DFT results

crystal; space group; theory; result
YScS3; Pnma; DFT (r2SCAN); "Y rms displacement from equilibrium along a, ⟨u_a²⟩^(1/2), at 298 K 0.113 Å; √⟨u_b²⟩ of Y at 298 K 0.074 Å; rms thermal displacement of Y atoms parallel to c at 298 K 0.085 Å; Sc rms displacement from equilibrium along a, ⟨u_a²⟩^(1/2), at 298 K 0.117 Å; √⟨u_b²⟩ of Sc at 298 K 0.078 Å; rms thermal displacement of Sc atoms parallel to c at 298 K 0.083 Å"
CuC2O2N2H10Cl2; P-1; r2SCAN+rVV10; "N rms displacement from equilibrium along a, ⟨u_a²⟩^(1/2), at 298 K 0.141 Å; √⟨u_b²⟩ of N at 298 K 0.136 Å; rms thermal displacement of N atoms parallel to c at 298 K 0.132 Å; H rms displacement from equilibrium along a, ⟨u_a²⟩^(1/2), at 298 K 0.241 Å; √⟨u_b²⟩ of H at 298 K 0.234 Å; rms thermal displacement of H atoms parallel to c at 298 K 0.195 Å"
AgCu2NbSe4; P-42m; r2SCAN+rVV10; "rms thermal displacement of Ag atoms parallel to c at 298 K 0.101 Å; u_rms,⊥c(Ag, 298 K) 0.168 Å; rms thermal displacement of Cu atoms parallel to c at 298 K 0.145 Å; u_rms,⊥c(Cu, 298 K) 0.116 Å; rms thermal displacement of Nb atoms parallel to c at 298 K 0.093 Å; u_rms,⊥c(Nb, 298 K) 0.086 Å"
BiAsSe; Pnma; r2SCAN+rVV10; "Se rms displacement from equilibrium along a, ⟨u_a²⟩^(1/2), at 298 K 0.112 Å; √⟨u_b²⟩ of Se at 298 K 0.093 Å; rms thermal displacement of Se atoms parallel to c at 298 K 0.121 Å"
Y2Ag2Se3S; Cm; DFT (r2SCAN); "Ag rms displacement from equilibrium along a, ⟨u_a²⟩^(1/2), at 298 K 0.132 Å; √⟨u_b²⟩ of Ag at 298 K 0.135 Å; rms thermal displacement of Ag atoms parallel to c at 298 K 0.188 Å; Y rms displacement from equilibrium along a, ⟨u_a²⟩^(1/2), at 298 K 0.100 Å; √⟨u_b²⟩ of Y at 298 K 0.097 Å; rms thermal displacement of Y atoms parallel to c at 298 K 0.096 Å"
BiAl2Te4; P4/nnc; r2SCAN+rVV10; "rms thermal displacement of Bi atoms parallel to c at 298 K 0.124 Å; u_rms,⊥c(Bi, 298 K) 0.130 Å; rms thermal displacement of Al atoms parallel to c at 298 K 0.100 Å; u_rms,⊥c(Al, 298 K) 0.127 Å; rms thermal displacement of Te atoms parallel to c at 298 K 0.113 Å; u_rms,⊥c(Te, 298 K) 0.121 Å"
CuAlTeSe; Cc; DFT (r2SCAN); "Te rms displacement from equilibrium along a, ⟨u_a²⟩^(1/2), at 298 K 0.095 Å; √⟨u_b²⟩ of Te at 298 K 0.097 Å; rms thermal displacement of Te atoms parallel to c at 298 K 0.099 Å; Se rms displacement from equilibrium along a, ⟨u_a²⟩^(1/2), at 298 K 0.096 Å; √⟨u_b²⟩ of Se at 298 K 0.098 Å; rms thermal displacement of Se atoms parallel to c at 298 K 0.093 Å"
CaLa2VO6; P21/c; r2SCAN+U; "Ca rms displacement from equilibrium along a, ⟨u_a²⟩^(1/2), at 298 K 0.070 Å; √⟨u_b²⟩ of Ca at 298 K 0.072 Å; rms thermal displacement of Ca atoms parallel to c at 298 K 0.073 Å; La rms displacement from equilibrium along a, ⟨u_a²⟩^(1/2), at 298 K 0.077 Å; √⟨u_b²⟩ of La at 298 K 0.077 Å; rms thermal displacement of La atoms parallel to c at 298 K 0.079 Å"
K3Ca2RuO6; C2/m; DFT (r2SCAN); "Ru rms displacement from equilibrium along a, ⟨u_a²⟩^(1/2), at 298 K 0.059 Å; √⟨u_b²⟩ of Ru at 298 K 0.059 Å; rms thermal displacement of Ru atoms parallel to c at 298 K 0.066 Å; O rms displacement from equilibrium along a, ⟨u_a²⟩^(1/2), at 298 K 0.080 Å; √⟨u_b²⟩ of O at 298 K 0.080 Å; rms thermal displacement of O atoms parallel to c at 298 K 0.083 Å"
Y3RuO7; C2221; DFT (r2SCAN); "Y rms displacement from equilibrium along a, ⟨u_a²⟩^(1/2), at 298 K 0.084 Å; √⟨u_b²⟩ of Y at 298 K 0.070 Å; rms thermal displacement of Y atoms parallel to c at 298 K 0.064 Å; Ru rms displacement from equilibrium along a, ⟨u_a²⟩^(1/2), at 298 K 0.060 Å; √⟨u_b²⟩ of Ru at 298 K 0.053 Å; rms thermal displacement of Ru atoms parallel to c at 298 K 0.051 Å"
orthorhombic SmCrO3; -; r2SCAN+U; "Sm rms displacement from equilibrium along a, ⟨u_a²⟩^(1/2), at 298 K 0.063 Å; √⟨u_b²⟩ of Sm at 298 K 0.062 Å; rms thermal displacement of Sm atoms parallel to c at 298 K 0.065 Å; Cr rms displacement from equilibrium along a, ⟨u_a²⟩^(1/2), at 298 K 0.053 Å; √⟨u_b²⟩ of Cr at 298 K 0.052 Å; rms thermal displacement of Cr atoms parallel to c at 298 K 0.053 Å"
BiFeO3; C2/c; r2SCAN+U; "O rms displacement from equilibrium along a, ⟨u_a²⟩^(1/2), at 298 K 0.098 Å; √⟨u_b²⟩ of O at 298 K 0.095 Å; rms thermal displacement of O atoms parallel to c at 298 K 0.093 Å"
Li2SrGeS4; I-42m; DFT (r2SCAN); "rms thermal displacement of S atoms parallel to c at 298 K 0.112 Å; u_rms,⊥c(S, 298 K) 0.100 Å"
beta-YAl3; R-3m; DFT (r2SCAN); "rms thermal displacement of Y atoms parallel to c at 298 K 0.073 Å; u_rms,⊥c(Y, 298 K) 0.069 Å; rms thermal displacement of Al atoms parallel to c at 298 K 0.080 Å; u_rms,⊥c(Al, 298 K) 0.089 Å"
Sr3DyRhO6; R-3c; DFT (r2SCAN); "rms thermal displacement of Sr atoms parallel to c at 298 K 0.074 Å; u_rms,⊥c(Sr, 298 K) 0.075 Å; rms thermal displacement of Dy atoms parallel to c at 298 K 0.057 Å; u_rms,⊥c(Dy, 298 K) 0.065 Å; rms thermal displacement of Rh atoms parallel to c at 298 K 0.052 Å; u_rms,⊥c(Rh, 298 K) 0.057 Å"
Mn3(AsO4)2; P21/c; r2SCAN+U; "Mn rms displacement from equilibrium along a, ⟨u_a²⟩^(1/2), at 298 K 0.100 Å; √⟨u_b²⟩ of Mn at 298 K 0.114 Å; rms thermal displacement of Mn atoms parallel to c at 298 K 0.094 Å; As rms displacement from equilibrium along a, ⟨u_a²⟩^(1/2), at 298 K 0.075 Å; √⟨u_b²⟩ of As at 298 K 0.076 Å; rms thermal displacement of As atoms parallel to c at 298 K 0.082 Å"
LaRu2Al2B; P4/mmm; DFT (r2SCAN); "rms thermal displacement of La atoms parallel to c at 298 K 0.075 Å; u_rms,⊥c(La, 298 K) 0.075 Å; rms thermal displacement of Ru atoms parallel to c at 298 K 0.071 Å; u_rms,⊥c(Ru, 298 K) 0.052 Å; rms thermal displacement of Al atoms parallel to c at 298 K 0.070 Å; u_rms,⊥c(Al, 298 K) 0.074 Å"
MgInAlO4; P4122; DFT (r2SCAN); "rms thermal displacement of Mg atoms parallel to c at 298 K 0.071 Å; u_rms,⊥c(Mg, 298 K) 0.069 Å; rms thermal displacement of In atoms parallel to c at 298 K 0.065 Å; u_rms,⊥c(In, 298 K) 0.062 Å; rms thermal displacement of Al atoms parallel to c at 298 K 0.062 Å; u_rms,⊥c(Al, 298 K) 0.062 Å"
SrZnVF6; P312; r2SCAN+U; "rms thermal displacement of F atoms parallel to c at 298 K 0.139 Å; u_rms,⊥c(F, 298 K) 0.125 Å"
Mn3Cr3O8; C2/m; r2SCAN+U; "O rms displacement from equilibrium along a, ⟨u_a²⟩^(1/2), at 298 K 0.073 Å; √⟨u_b²⟩ of O at 298 K 0.071 Å; rms thermal displacement of O atoms parallel to c at 298 K 0.071 Å"
Mg(BF4)2; C2/m; r2SCAN+rVV10; "Mg rms displacement from equilibrium along a, ⟨u_a²⟩^(1/2), at 298 K 0.090 Å; √⟨u_b²⟩ of Mg at 298 K 0.089 Å; rms thermal displacement of Mg atoms parallel to c at 298 K 0.125 Å; B rms displacement from equilibrium along a, ⟨u_a²⟩^(1/2), at 298 K 0.098 Å; √⟨u_b²⟩ of B at 298 K 0.106 Å; rms thermal displacement of B atoms parallel to c at 298 K 0.115 Å"
BaGeSiS4; P21/m; r2SCAN+rVV10; "Si rms displacement from equilibrium along a, ⟨u_a²⟩^(1/2), at 298 K 0.113 Å; √⟨u_b²⟩ of Si at 298 K 0.100 Å; rms thermal displacement of Si atoms parallel to c at 298 K 0.108 Å; S rms displacement from equilibrium along a, ⟨u_a²⟩^(1/2), at 298 K 0.132 Å; √⟨u_b²⟩ of S at 298 K 0.123 Å; rms thermal displacement of S atoms parallel to c at 298 K 0.121 Å"
BaLa2RuO7; P21/c; DFT (r2SCAN); "Ba rms displacement from equilibrium along a, ⟨u_a²⟩^(1/2), at 298 K 0.087 Å; √⟨u_b²⟩ of Ba at 298 K 0.095 Å; rms thermal displacement of Ba atoms parallel to c at 298 K 0.086 Å; La rms displacement from equilibrium along a, ⟨u_a²⟩^(1/2), at 298 K 0.078 Å; √⟨u_b²⟩ of La at 298 K 0.076 Å; rms thermal displacement of La atoms parallel to c at 298 K 0.072 Å"
ordered Sr0.5Ca0.5O; I41/amd; DFT (r2SCAN); "rms thermal displacement of Sr atoms parallel to c at 298 K 0.076 Å; u_rms,⊥c(Sr, 298 K) 0.070 Å; rms thermal displacement of Ca atoms parallel to c at 298 K 0.071 Å; u_rms,⊥c(Ca, 298 K) 0.082 Å; rms thermal displacement of O atoms parallel to c at 298 K 0.081 Å; u_rms,⊥c(O, 298 K) 0.088 Å"